Compound, Case, Functional, Remark, ⁸⁹Y isotropic hyperfine coupling constant [MHz], Axial component b of the ⁸⁹Y hyperfine tensor (where A∥ = a + 2b) [MHz]
C-type yttrium(III) oxide, "hafnium–hydrogen complex (Hf_Y–H_i), charge +1, spin 1/2, on the Y site with 6 O at a mean 2.28 Å, about C1 symmetry, nucleus: Y with 6 O at 2.26 to 2.33 Å and 1 H at 2.41 Å, 2.41 Å from the atom with the most spin", r2SCAN on HSE06 geometries, this charge is never the stable one; the isotropic part lacks core polarization, 8.60, -0.09